{"formula": "beta-Si3N4", "case": "Y(Si) center, charge +1, spin 1, about Cs symmetry, nucleus: N with 2 Si at 1.78 Å, with the most spin", "xc": "HSE06 hybrid DFT", "PAW-sphere p spin population of the atom [electrons]": 1.008}
{"formula": "parallel PtS2 (top)/GaS (bottom) heterobilayer switched from AbbA BcA to AbbA CaB stacking by interlayer sliding", "case": "sites lettered from the bottom, anions in capitals, strained to a common lattice", "xc": "r2SCAN+rVV10", "remark": "not checked against measurements", "sliding barrier (out of AbbA BcA stacking) [meV per unit cell]": 17.46, "sliding barrier per area (out of AbbA BcA stacking) [meV/Å²]": 1.598, "sliding barrier (out of AbbA CaB stacking) [meV per unit cell]": 15.63}
{"formula": "Cl atom transfer from adsorbed Ta(CH3)Cl to the Si-terminated TaSi2(10-12) surface, leaving Ta(CH3)*", "xc": "harmonic transition-state theory on rev-vdW-DF2", "remark": "this method missed its lab check on barriers", "200 °C forward rate constant, log10(k/s⁻¹)": 6.2, "300 °C forward rate constant, log10(k/s⁻¹)": 7.5, "400 °C forward rate constant, log10(k/s⁻¹)": 8.5, "300 °C reverse rate constant per site at unit coverages, log10(k/s⁻¹)": 9.5}
{"formula": "NH3(ads) → NH2(ads) + H(ads) on Mo(110) at a Cl precoverage of 5.3 nm⁻²", "case": "1.12 nm² cell", "xc": "rev-vdW-DF2", "remark": "this method missed its lab check on clean surfaces' barriers; the layer rearranges into a higher form than its reference, and a lower one may exist; any barrier to entering the layer is left out", "apparent activation energy relative to the gas-phase reactant [eV]": 0.04}
{"formula": "gas-phase reaction Nb(NtBu)(OiPr)3 → Nb(NtBu)H(OiPr)2 + Me2CO", "xc": "ωB97M-V//PBE0-D3(BJ)", "remark": "not checked against measurements", "ΔrH(298 K) [kJ mol⁻¹]": 193.1, "Gibbs free energy of reaction at 298 K and 1 bar [kJ mol⁻¹]": 131, "Gibbs free energy of reaction at 500 K and 1 bar [kJ mol⁻¹]": 88, "Gibbs free energy of reaction at 700 K and 1 bar [kJ mol⁻¹]": 45}
{"formula": "4-layer stack of H-MoTe2 in AbA BcB CaC BcB stacking", "case": "sites lettered from the bottom, anions in capitals", "xc": "DFT-LDA", "remark": "not checked against measurements", "⟨φ⟩_2 − ⟨φ⟩_1 (layer averages of the electrostatic potential at the atoms, numbered from the lowest layer) [mV]": -54.8, "⟨φ⟩_3 − ⟨φ⟩_2 (layer averages of the electrostatic potential at the atoms, numbered from the lowest layer) [mV]": -63.1, "⟨φ⟩_4 − ⟨φ⟩_3 (layer averages of the electrostatic potential at the atoms, numbered from the lowest layer) [mV]": 48.5}
{"formula": "unsupported (110) nanosheet comprising 6 cationic layers of t-Hf0.5Zr0.5O2 (P42/nmc)", "case": "indexed on a 3.6 × 3.6 × 5.2 Å cell, Hf and Zr in alternate planes, 1×2 cell, bare, held to its symmetry", "xc": "one-shot HSE06 on r2SCAN+rVV10 orbitals and geometries", "remark": "not checked against measurements", "polymorph energy of the bulk from which the slab was cut, measured from the monoclinic (P21/c) bulk [meV per cation]": 125.9}
{"formula": "5-layer stack of BN in Ab Ca Ab Bc Cb stacking", "case": "sites lettered from the bottom, anions in capitals", "xc": "optB86b-vdW", "remark": "not checked against measurements", "valence-band maximum (VBM) vs. vacuum above the slab [eV]": -5.765, "CBM energy referenced to the top-surface vacuum level [eV]": -1.698}